First-principles data

| crystal | symmetry | case | theory | result |
|---|---|---|---|---|
| GaAl3N4 | Cm | neutral gallium vacancy (V_Ga), Ga-rich | r2SCAN | formation energy before relaxation 7.98 eV; ΔM_net 3 μB |
| (1 1 0)-oriented Ba3LaIr2O9 surface | C2/c | top layer Ba2O (out of Ba2Ir2O), then O, half a plane of O, 2 Ir (out of Ba2Ir2O) and 2 O | r2SCAN | average surface stress (f_xx + f_yy)/2 (positive in tension) 0.7 N/m |